Simulation summary

DFT-HSE06 predicts that a tetragonal Rb2TeBr4I2(101) slab (I4/m, #87) (film 12.7 angstroms in thickness) has a mean nearest-neighbour distance of 2.955 Å, a separation of the film's two opposite outermost atomic planes of 10.75 Å and a min. internuclear distance of 2.703 Å.
DFT-PBEsol predicts that a thin film exposing the (110) face of platinum palladium telluride (PtPdTe4) (slab thickness of about 12 Å, indexed in the ordered cell, Te atoms nearest the surface replaced with Se) has a mean nearest-neighbour distance of 2.589 Å, an out-of-plane distance between the outermost atoms of 10.78 Å and a distance from a substituted site to the nearest host atom in the film of 2.405 Å.
DFT-r2SCAN gives a hexagonal HfPo(11-20) slab (P6_3/mmc, #194) (film 5.6 angstroms in thickness) a mean nearest-neighbour distance of 2.912 Å, a separation of the film's two opposite outermost atomic planes of 4.424 Å and a min. internuclear distance of 2.838 Å.
DFT-r2SCAN predicts that a tetragonal Mg-Zr-Zn compound MgZr5Zn4(101) slab (P4/mmm, #123) (film 13.0 angstroms in thickness) has a mean nearest-neighbour distance of 2.855 Å, a separation of the film's two opposite outermost atomic planes of 12.26 Å and a min. internuclear distance of 2.769 Å.